## half-Heusler TiIrAs (F-43m), (110) surface, 4.2 Å film
DFT-r2SCAN results
theoretical band gap: 0.2 eV

## Cd2SeTe (No. 8), aluminum atom occupying a cadmium lattice site (site 3 of 4), 1-in-16 replacement
DFT-r2SCAN results
lattice constant a: 16.54 Å
lattice constant b: 4.502 Å
lattice constant c: 7.732 Å
mean distance from the doped site to its 4 nearest neighbours: 2.570 Å
change in volume per atom: -0.290 %